Computed values

crystal; symmetry; system; theory; result; measured
tetragonal Sc4GaS3; I4/mmm, No. 139; -; r2SCAN+rVV10; "density 3.91 g/cm³; energy above competing phases 25 meV/atom; cohesive energy 5.42 eV/atom; states at Fermi level 0.24 per eV per atom"; -
Y5Si4; Cmce; -; r2SCAN; "density 4.32 g/cm³; energy above competing phases 16 meV/atom; cohesive energy 5.20 eV/atom; states at Fermi level 0.43 per eV per atom"; Y5Si4 (phase not stated): density 4.51 g/cm³ (X-ray)
Na3AlSe3; P21/c; -; r2SCAN+rVV10; "density 3.22 g/cm³; energy above competing phases -20 meV/atom; cohesive energy 3.46 eV/atom"; -
trigonal Cs24Pr8InSb15O48; P3m1, No. 156; -; r2SCAN; "density 5.17 g/cm³; energy above competing phases 17 meV/atom"; -
Pb9TiO11; P4; no spin; r2SCAN+rVV10; "density 9.13 g/cm³; cohesive energy 4.64 eV/atom"; -
Eu3Tl2; C2/c; -; r2SCAN+rVV10; "density 8.91 g/cm³; energy above competing phases 32 meV/atom; cohesive energy 2.83 eV/atom; states at Fermi level 0.83 per eV per atom"; -
tetragonal K2Na4Fe2O5; P42/mnm, No. 136; -; r2SCAN+U; "density 2.86 g/cm³; energy above competing phases 17 meV/atom"; -
monoclinic Li3Ta12O31; Pm, No. 6; -; r2SCAN; "density 7.60 g/cm³; energy above competing phases 61 meV/atom; cohesive energy 7.07 eV/atom; states at Fermi level 0.01 per eV per atom"; -